DFT-r2SCAN gives tin at the aluminum position (Sn$_{\mathrm{Al}}$) in Nb$_2$AlC MAX phase (P6$_3$/mmc, No. 194) (dopant: Sn, 25%) a density of states within about 0.4 eV of the Fermi level of 0.402 states/eV per atom. DFT-HSE06 predicts that Na substituting for Zr (12-fold site) in Zr5Te4 (I4/m) (1 in 15) has a density of states within about 0.4 eV of the Fermi level of 0.477 states/eV per atom. vdW-DF2 predicts that a slab cut parallel to the (110) plane of Ba$_2$SrZn (≈8-Å-thick layer) has a work function of 2.8 eV. DFT-r2SCAN gives Ca$_2$Pd$_2$In$_3$ (C2/m, No. 12) a density of states within about 0.2 eV of the Fermi level of 0.405 states/eV per atom.